DFT results

Compound, System, Method, Remark, Result
clean (0001) surface of titanium, "surface Ti atom (bonded to 9 Ti, and to N and C of the adsorbate; 0.3 Å above the adsorbate-free surface's top heavy atom) beside reacted SiMe3(NMe2) (split into C5H14NSi (on Ti) and H (on Ti)), coverage 0.84 per nm²", r2SCAN ΔSCF on r2SCAN+rVV10 geometries, "its lab check passed, but had no case like this; other products may be lower", "Ti 2p3/2 BE (vs. E_F, one-point calibration to experiment) 453.85 eV; Ti 2p3/2 binding energy shift relative to the substrate peak 0.13 eV; Ti 2p3/2 core-level shift excluding final-state screening, relative to the same line of the substrate 0.27 eV; screening component of the substrate-referenced titanium 2p3/2 binding-energy shift -0.14 eV"
hydroxylated anatase TiO2(001) surface (4.7 terminal OH/nm²), "surface Ti atom (bonded to 4 O, and to S of the adsorbate; 1.5 Å below the adsorbate-free surface's top heavy atom) beside the adsorbed product of the step OH* + H2S → SH* + H2O, coverage 0.78 per nm²", PBEsol ΔSCF on r2SCAN+rVV10 geometries, "its lab check passed, but had no case like this; the real surface's full reconstruction is left out; its calibration, in a metal, may not carry over; the product may have lower forms; less sure for a transition metal in a compound", "Ti 2p3/2 BE (vs. E_vac of the adsorbate-free surface, one-point calibration to experiment) 462.61 eV"
"NH/TiN(111) (1 ML, bulk-continuation N sites)", "surface Ti atom (bonded to 3 N, and to F of the adsorbate; 0.7 Å above the adsorbate-free surface's top heavy atom) beside adsorbed atomic F, coverage 1.08 per nm²", RPBE ΔSCF on r2SCAN+rVV10 geometries, "its lab check passed, but had no case like this; an idealized termination; its calibration, in a metal, may not carry over; a bond of the surface opens", "Ti 2p3/2 BE (vs. E_F, one-point calibration to experiment) 455.74 eV"
monoclinic HfO2(001) between Ti3AlC(001) electrodes, "Ti atom (bonded to 1 C at 2.12 Å, 1 Cl at 2.43 Å, 4 Al at 2.64 to 3.09 Å and 1 Hf at 3.24 Å; bonded to the added Cl; in the electrode's outer plane) at Cl on O's site (2.2 Å into the monoclinic HfO2(001) from the electrode's outer plane) in a stack", r2SCAN ΔSCF, atoms' shifts narrowly missed their lab check; one small model of the interface; the stack's own moments are left out, Fermi-level-referenced Ti 2p3/2 binding energy (calibrated with one measured line) 454.17 eV; shift in the titanium 2p binding energy from its average in the interior of the electrode in the structure without the defect 0.00 eV